Calculated properties

CoHgC4N4Se3S (P1), on the lattice of CdHgC4N4Se3S
functional: PBEsol+DMFT
largest paramagnetic-state d-shell local moment at long times: 2.758 μ_B
max. instantaneous d moment: 2.817 μ_B

rhombohedral Mn5Fe3 (R32)
functional: PBEsol+DMFT
largest paramagnetic-state d-shell local moment at long times: 2.912 μ_B
max. instantaneous d moment: 3.276 μ_B

trigonal TaNbN (P-3m1)
functional: PBEsol+DMFT
largest paramagnetic-state d-shell local moment at long times: 0.077 μ_B
max. instantaneous d moment: 1.676 μ_B
quasiparticle mass enhancement factor m*/m_b: 1.050

rhombohedral PtNi2Si4 (R-3m), external pressure of 3 GPa
functional: PBEsol+DMFT
largest paramagnetic-state d-shell local moment at long times: 0.000 μ_B
max. instantaneous d moment: 0.967 μ_B
quasiparticle mass enhancement factor m*/m_b: 1.040